Simulation summary

Compound  Symmetry  Case  Method  Remark  Result
m-HfO2(001)/a-SiO2 heterostructure  -  Si atom (bonded to 3 O at 1.68 to 1.71 Å and 1 Hf at 2.86 Å; 1.3 Å from the defect's centre; 0.6 Å into the amorphous SiO2 from the interface) at an O vacancy (charge -1; spin moment 1 μB; 0.6 Å into the amorphous SiO2 from the interface) in a stack  HSE06 ΔSCF  atoms' shifts narrowly missed their lab check; one small model of the interface; the mean of any spin-split line; the frozen core made Si's shifts 12% too large in test molecules  Si 2p chemical shift from the average binding energy in the bulk-like region of the amorphous SiO2 in the absence of the defect -2.61 eV
amorphous SiO2 on amorphous InGaZnO4 (model 2)  -  Si atom (bonded to 4 O at 1.60 to 1.80 Å; 3.3 Å from the defect's centre; 1.6 Å into the amorphous SiO2 from the interface) at an O vacancy with added H (charge +3; 0.3 Å into the amorphous InGaZnO4 from the interface) in a stack  r2SCAN ΔSCF on HSE06 geometries  atoms' shifts narrowly missed their lab check; one small model of the interface; includes a wider rearrangement of the stack; atoms move off their sites; the passivant doesn't stay bonded at the defect; the frozen core made Si's shifts 12% too large in test molecules  Si 2p chemical shift from the average binding energy in the bulk-like region of the amorphous SiO2 in the absence of the defect 1.00 eV
SiO2 on Si0.75Ge0.25(001) strained to Si  -  Si atom (bonded to 3 Si at 2.34 to 2.44 Å; 2.1 Å from the defect's centre; 4.9 Å into the Si0.75Ge0.25 from the interface) at a Ge vacancy (charge -2; 6.3 Å into the Si0.75Ge0.25 from the interface) in a stack  PBEsol ΔSCF on HSE06 geometries  atoms' shifts narrowly missed their lab check; one small model of the interface; the alloy is an ordered stand-in; the frozen core made Si's shifts 12% too large in test molecules; not converged with the cell's size  Si 2p chemical shift relative to the same atom in the absence of the defect -0.98 eV; initial-state part of the defect-induced Si 2p BE shift (same atom, with vs. without the defect) -0.75 eV
gallium phosphide (GaP)  -  Zn-Si pair (Zn(Ga)–Si(Ga)), charge 0, atom: Si with 4 P at 2.26 to 2.29 Å, part of the defect  HSE06 ΔSCF on r2SCAN geometries  such values missed their lab check; one k-point can split like atoms by about 0.3 eV; the frozen core may make Si's shifts 10 to 20% too large  Si 2p core-level binding energy shift relative to substitutional Si on the Ga site in charge state +1 -0.35 eV
Si4O5N2/Si(001) stack  -  Si atom (bonded to 1 O at 1.64 Å and 3 Si at 2.36 to 2.48 Å; 2.5 Å from the defect's centre; 1.1 Å into the Si from the interface) at a regular Si-Si bond with added F (charge -1; 1.0 Å into the Si from the interface) in a stack  PBEsol ΔSCF on HSE06 geometries  atoms' shifts narrowly missed their lab check; one small model of the interface; atoms move off their sites; a bond of the stack has broken; the frozen core made Si's shifts 12% too large in test molecules  Si 2p CLS vs. the average BE inside defect-free Si 0.47 eV; initial-state Si 2p CLS vs. the mean line of the defect-free Si interior 0.20 eV; final-state component of the Si 2p CLS (vs. defect-free Si interior average) 0.27 eV
SiO2 with an underlying Si3N4 layer  -  Si atom (bonded to 2 O at 1.68 to 1.69 Å, 1 N at 1.71 Å and 1 Si at 2.36 Å; 1.4 Å from the defect's centre; 0.3 Å into the amorphous SiO2 from the interface) at an O vacancy (charge -2; 0.4 Å into the amorphous SiO2 from the interface) in a stack  HSE06 ΔSCF  atoms' shifts narrowly missed their lab check; one small model of the interface; the carrier is trapped on other atoms nearby; the frozen core made Si's shifts 12% too large in test molecules  Si 2p chemical shift relative to the same atom in the absence of the defect -2.55 eV
HfO2/SiO2 on Si0.75Ge0.25(001) strained to Si  -  Si atom (bonded to 1 O at 1.67 Å, 1 C at 1.86 Å, 1 Si at 2.32 Å and 1 Ge at 2.33 Å; bonded to the added C; 0.7 Å into the Si0.75Ge0.25 from the Si0.75Ge0.25/SiO2 interface at the channel's upper face) at a Si dangling bond (backed by one Ge, one O and one Si) with added CH3 (charge 0; 0.2 Å into the amorphous SiO2 from the Si0.75Ge0.25/SiO2 interface at the channel's upper face) in a stack  r2SCAN ΔSCF on HSE06 geometries  atoms' shifts narrowly missed their lab check; one small model of the interface; the alloy is an ordered stand-in; the frozen core made Si's shifts 12% too large in test molecules  shift in the silicon 2p core-electron binding energy from its mean inside the pristine Si0.75Ge0.25 0.94 eV
amorphous SiO2 on single-layer MoS2  -  Si atom (bonded to 4 O at 1.58 to 1.76 Å; 2.3 Å from the defect's centre; 2.9 Å into the amorphous SiO2 from the interface) at an O vacancy (charge +2; 2.7 Å into the amorphous SiO2 from the interface) in a stack  r2SCAN ΔSCF on HSE06+D3(BJ) geometries  atoms' shifts narrowly missed their lab check; one small model of the interface; atoms move off their sites; not converged with the cell's size; the frozen core made Si's shifts 12% too large in test molecules  Si 2p chemical shift from the average binding energy in the bulk-like region of the amorphous SiO2 in the absence of the defect 1.38 eV
atomistic model 3 of SiO2 on the (001) surface of silicon  -  Si atom (bonded to 4 Si at 2.43 to 2.51 Å; 1.8 Å from the defect's centre; 3.4 Å into the Si from the interface) at a Si vacancy with added H (charge 0; spin moment 1 μB; 3.0 Å into the Si from the interface) in a stack  PBEsol ΔSCF on HSE06 geometries  atoms' shifts narrowly missed their lab check; one small model of the interface; the mean of any spin-split line; atoms move off their sites; the frozen core made Si's shifts 12% too large in test molecules  Si 2p chemical shift relative to the same atom in the absence of the defect 0.30 eV
a-HfO2/a-SiO2 between TiN(001) electrodes with 1.7 extra O atoms per nm²  -  Si atom (bonded to 3 O at 1.66 to 1.69 Å and 1 Ti at 2.87 Å; 1.1 Å from the defect's centre; 3.0 Å into the amorphous SiO2 from the electrode's outer plane) at an O vacancy (2.0 Å into the amorphous SiO2 from the electrode's outer plane) in a stack  r2SCAN ΔSCF  atoms' shifts narrowly missed their lab check; one small model of the interface; the stack has a lower, rebuilt form; the frozen core made Si's shifts 12% too large in test molecules  Si 2p chemical shift relative to the same atom in the absence of the defect -1.73 eV
SiO2 on 4H-SiC(11-20)  -  Si atom (bonded to 3 C at 1.87 to 1.88 Å and 1 Si at 2.17 Å; bonded to the added Si; 1.9 Å into the 4H-SiC from the interface) at Si on C's site (charge 0; 3.7 Å into the 4H-SiC from the interface) in a stack  r2SCAN ΔSCF on HSE06 geometries  atoms' shifts narrowly missed their lab check; one small model of the interface; the frozen core made Si's shifts 12% too large in test molecules  Si 2p binding energy shift with respect to the average in the interior of defect-free 4H-SiC -0.71 eV
cubic BAs  F-43m  Si on As's site next to Si on B's site, charge 0, atom: Si with 1 Si at 2.24 Å and 3 As at 2.28 Å, part of the defect  HSE06 ΔSCF on r2SCAN geometries  such values missed their lab check; one k-point can split like atoms by about 0.3 eV; the frozen core may make Si's shifts 10 to 20% too large  Si 2p core-level binding energy shift relative to substitutional Si on the B site in charge state +1 -0.99 eV